* Hf<sub>3</sub>Si<sub>2</sub> [P4/mbm, no. 127]: SevenNet-0 (machine-learned potential) ΔE<sub>f</sub> -0.83 eV atom⁻¹
* ordered Ta<sub>0.5</sub>Nb<sub>0.5</sub>C [P4/mmm, no. 123]: PET-OMat-S (machine-learned potential) ΔE<sub>f</sub> -0.58 eV atom⁻¹
* In<sub>3</sub>GaSbN<sub>3</sub> [Pm, no. 6]: PBEsol ΔE<sub>f</sub> 0.08 eV atom⁻¹
* ordered Mg<sub>0.125</sub>Cd<sub>0.875</sub>S<sub>0.5</sub>Te<sub>0.25</sub>Se<sub>0.25</sub> [Pm, no. 6]: PET-MAD-S 1.6+D3(BJ) (machine-learned potential) ΔE<sub>f</sub> -0.81 eV atom⁻¹
* CrBr<sub>2</sub>Cl, 2D sheet: PBEsol ΔE<sub>f</sub> -1.02 eV atom⁻¹
* Nb<sub>2</sub>Cd<sub>3</sub>Sb<sub>3</sub>P [R3m, no. 160]: PBEsol ΔE<sub>f</sub> 0.18 eV atom⁻¹
* Ga2NP [R3m]: PBEsol ΔE<sub>f</sub> -0.25 eV atom⁻¹
* ScNi<sub>6</sub>C<sub>2</sub>Te<sub>2</sub> [Pm, no. 6]: PET-OMat-S (machine-learned potential) ΔE<sub>f</sub> -0.03 eV atom⁻¹
* Mg<sub>17</sub>La<sub>2</sub> [P6<sub>3</sub>/mmc, no. 194]: PBE+D3(BJ) (remark: doubtful: it includes the strain energy of another functional's geometry) ΔE<sub>f</sub> -0.09 eV atom⁻¹
* Ti<sub>3</sub>Co<sub>2</sub>NiGeSi<sub>2</sub> [Pm, no. 6]: PBE ΔE<sub>f</sub> -0.73 eV atom⁻¹
* ordered Ta<sub>0.5</sub>Nb<sub>0.5</sub>Se<sub>4</sub> [P422, no. 89]: PET-MAD-S 1.6 (machine-learned potential) ΔE<sub>f</sub> -0.59 eV atom⁻¹
* Pt<sub>6</sub>Si<sub>2</sub>Ge [P-6, no. 174]: LAK (remark: doubtful: it includes the strain energy of another functional's geometry) ΔE<sub>f</sub> -0.53 eV atom⁻¹
* Fe<sub>5</sub>Co<sub>2</sub>Ni<sub>3</sub> [P2/m, no. 10]: PET-OMat-S (machine-learned potential) ΔE<sub>f</sub> -0.02 eV atom⁻¹
* NbTa<sub>2</sub>VSe<sub>8</sub> [P-1, no. 2]: r²SCAN (remark: not the ground state) ΔE<sub>f</sub> -0.80 eV atom⁻¹
* LaFe2Si2 [I4/mmm]: PBE ΔE<sub>f</sub> -0.62 eV atom⁻¹
* YSc<sub>2</sub>Al<sub>2</sub>GaN<sub>6</sub> [C2, no. 5]: PBE ΔE<sub>f</sub> -1.15 eV atom⁻¹